{"compound": "rubidium manganese tribromide", "space_group": "Pm3̄m, #221", "method": "DFT-r2SCAN", "formation energy [eV per atom]": -1.55}
{"compound": "Ti₂RePd", "space_group": "P4/mmm, #123", "method": "DFT-PBE", "formation energy [eV per atom]": -0.55}
{"compound": "Cs2P2Se6", "space_group": "Immm", "method": "r²SCAN+rVV10", "formation energy [eV per atom]": -0.67}
{"compound": "Tc(SeO₃)₂", "space_group": "Pa3̄, #205", "method": "DFT-r2SCAN", "formation energy [eV per atom]": -1.07}
{"compound": "wurtzite CoO", "space_group": "P63mc", "experiment": "CoO (cubic, Fm-3m): formation enthalpy -239.3 kJ/mol (298 K)", "method": "DFT-HSE06", "formation energy [eV per atom]": -1.49}
{"compound": "dirubidium sulfide", "space_group": "P6̄2m, #189", "experiment": "Rb2S (Fm-3m): formation enthalpy -361 kJ/mol (298 K)", "method": "r²SCAN+rVV10", "formation energy [eV per atom]": -1.22}
{"compound": "HfGeBr6", "space_group": "R-3", "method": "HSE06+D3", "formation energy [eV per atom]": -1.13}
{"compound": "rutile iron difluoride", "experiment": "formation enthalpy -168 kcal/mol (rutile)", "method": "DFT-PBE", "formation energy [eV per atom]": -1.90}
{"compound": "Na₈Pd₉Pb₃", "space_group": "Cmm2, #35", "method": "DFT-r2SCAN", "formation energy [eV per atom]": -0.23}
{"compound": "HfPdGa", "space_group": "P6̄2c, #190", "method": "DFT-PBE", "formation energy [eV per atom]": -0.70}
{"compound": "Pt₂Sn₃Te₃", "space_group": "R3̄, #148", "method": "DFT-r2SCAN", "formation energy [eV per atom]": -0.37}
{"compound": "Ba₂SrV₂O₈", "space_group": "R3m, #160", "method": "DFT-r2SCAN", "formation energy [eV per atom]": -3.13}
{"compound": "disilver selenide", "space_group": "Fd3̄m, #227", "experiment": "Ag2Se (P212121): formation enthalpy -37.67 kJ/mol", "method": "DFT-r2SCAN", "formation energy [eV per atom]": 0.12}
{"compound": "CsAu₂I₃", "space_group": "Cmcm, #63", "method": "r²SCAN+rVV10", "formation energy [eV per atom]": -0.54}
{"compound": "KCrPO₄", "space_group": "Fdd2, #43", "method": "r²SCAN+U+rVV10", "formation energy [eV per atom]": -2.32}
{"compound": "CrRhTe", "space_group": "F4̄3m, #216", "method": "DFT-PBEsol", "formation energy [eV per atom]": 0.01}
{"compound": "Th₂Fe₁₂Co₃Ga₂", "space_group": "R3̄m, #166", "method": "DFT-r2SCAN", "formation energy [eV per atom]": -0.07}
{"compound": "KAsF6", "space_group": "R-3m", "method": "DFT-PBE", "formation energy [eV per atom]": -2.42}
{"compound": "potassium hexafluorobismuthate(V)", "space_group": "Fm3̄m, #225", "method": "DFT-PBE", "formation energy [eV per atom]": -2.21}
{"compound": "LuMgScSe4", "space_group": "Imma", "method": "DFT-r2SCAN", "formation energy [eV per atom]": -1.88}
{"compound": "V₂CoB₅", "space_group": "Cmcm, #63", "method": "DFT-PBE", "formation energy [eV per atom]": -0.67}
{"compound": "BiPtTe", "space_group": "P213", "method": "DFT-r2SCAN", "formation energy [eV per atom]": -0.36}
{"compound": "lutetium monosilicide", "space_group": "Cmcm, #63", "method": "DFT-r2SCAN", "formation energy [eV per atom]": -0.85}
{"compound": "CaMn₂Sb₂", "space_group": "I4₁md, #109", "method": "DFT-r2SCAN", "formation energy [eV per atom]": -0.60}